DFT results

Within HSE06 on r2SCAN+rVV10 geometries, zb-AlN:Li,Hf with Li on 4.17% and Hf on 8.33% of cation sites (fully relaxed, single Al₄₂Hf₄Li₂N₄₈ SQS) (remark: not checked against measurements) is found to have an E_VBM − E_VBM(wurtzite), aligned at the anions of 0.17 eV and a ΔEc relative to wurtzite (anion-aligned) of -1.50 eV.
zinc blende ZnS doped with 16.7% Cd on the cation sites (fully relaxed, single Zn₄₀Cd₈S₄₈ SQS) was studied in HSE06 on r2SCAN+rVV10 geometries (remark: not checked against measurements), where its E_VBM − E_VBM(wurtzite), aligned at the anions equals -0.02 eV and its ΔEc relative to wurtzite (anion-aligned) equals -0.08 eV.
zinc blende Al0.67Sc0.33N with Hf on 4.17% of the cation sites and C on 4.17% of the anion sites (stress-free, one quasi-random Al30Sc16Hf2C2N46 cell) was studied in HSE06 on r2SCAN+rVV10 geometries (remark: not checked against measurements), where its E_VBM − E_VBM(wurtzite), aligned at the anions equals -0.29 eV and its ΔEc relative to wurtzite (anion-aligned) equals -0.57 eV.
Within HSE06 on r2SCAN+rVV10 geometries, (Be, Hf)-codoped GaN in the rocksalt structure (12.5% and 12.5% of cation sites, respectively) (fully relaxed, single Ga₃₆Be₆Hf₆N₄₈ SQS) (remark: not checked against measurements) is found to have an E_VBM − E_VBM(wurtzite), aligned at the anions of 0.00 eV and a ΔEc relative to wurtzite (anion-aligned) of -0.33 eV.